Simulation summary

Q: What does DFT-LDA give for Hf3 Se8 Si1 (C2/m)?
A: The DOS near EF (about ±0.4 eV) is 0.257 states/eV per atom.

Task: estimate the GGA-PBEsol result for Pt5Pd2NiSi8 (Pm).
Answer: DOS near EF (about ±0.4 eV) 0.280 states/eV per atom

Q: What does DFT-LDA give for Mo4S5SeTe2 (P3m1) (at 1 GPa) (remark: doubtful)?
A: The DOS near EF (about ±0.4 eV) is 0.101 states/eV per atom.

Task: estimate the GGA-PBE result for CuZn2O3 (P3m1) (P3m1 order with 17% unlike pairs).
Answer: DOS near EF (about ±0.4 eV) 0.393 states/eV per atom, spin polarization P close to the Fermi level -30.49 % and energy relative to the P3m1 ordering with 33% unlike pairs -13.47 meV per atom

Task: estimate the GGA-PBE result for Co4 Fe7 Ni3 (Pm).
Answer: DOS near EF (about ±0.4 eV) 1.013 states/eV per atom, spin polarization P close to the Fermi level -44.23 % and largest atomic spin magnetic moment 2.619 μB

Task: estimate the r²SCAN result for Mo1 Re1 Te8 W2 (Pm) (+1.6% biaxial strain in the (001) plane).
Answer: DOS near EF (about ±0.4 eV) 0.390 states/eV per atom

Task: estimate the GGA-PBEsol result for Ni2GeSi (P21/m) (+1% biaxial strain in the (001) plane).
Answer: DOS near EF (about ±0.4 eV) 0.281 states/eV per atom, elastic strain energy 1.969 meV per atom and mean biaxial stress (tension positive) 2.748 GPa

Q: What does GGA-PBE give for Nb1 P2 Ta1 (P-6) (remark: doubtful)?
A: The DOS near EF (about ±0.4 eV) is 0.381 states/eV per atom.

Q: What does GGA-PBEsol give for Nb2 O9 Pb3 Sn1 (P4mm)?
A: The DOS near EF (about ±0.4 eV) is 0.215 states/eV per atom.

Task: estimate the r²SCAN result for Cr3 P1 (I-4) (+0.5% biaxial strain in the (001) plane) (remark: doubtful: the average over energy may be far from the value at the Fermi level itself, and can even change the other way).
Answer: DOS near EF (about ±0.4 eV) 0.944 states/eV per atom

Q: What does GGA-PBE give for Hf2VC3 (C2/m) (-1% uniaxial strain along [010])?
A: The DOS near EF (about ±0.4 eV) is 0.371 states/eV per atom, the elastic strain energy is 1.558 meV per atom and the σ (uniaxial, tension positive) is -4.450 GPa.

Q: What does r²SCAN give for Co1 Fe2 Pd1 (P4/mmm)?
A: The DOS near EF (about ±0.4 eV) is 0.567 states/eV per atom, the spin polarization P close to the Fermi level is -57.03 % and the largest atomic spin magnetic moment is 3.212 μB.

Q: What does GGA-PBE give for Fe1 Ni3 S8 (R-3)?
A: The DOS near EF (about ±0.4 eV) is 0.695 states/eV per atom.

Task: estimate the GGA-PBEsol result for L12 MnZn3 (spins alternating (110) planes).
Answer: DOS near EF (about ±0.4 eV) 0.450 states/eV per atom and largest atomic spin magnetic moment 3.083 μB
In the lab, MnZn3 (α) shows an ordered moment of 2.5 μB (for Mn, neutron diffraction).

Q: What does LAK give for Mo1 Re1 S8 Sn2 (Pmm2)?
A: The DOS near EF (about ±0.4 eV) is 0.247 states/eV per atom.

Task: estimate the GGA-PBEsol result for Be12 V1 (I4/mmm) (-0.5% biaxial strain in the (001) plane).
Answer: DOS near EF (about ±0.4 eV) 0.231 states/eV per atom, spin polarization P close to the Fermi level -1.54 %, largest atomic spin magnetic moment 0.262 μB, elastic strain energy 0.518 meV per atom and mean biaxial stress (tension positive) -1.711 GPa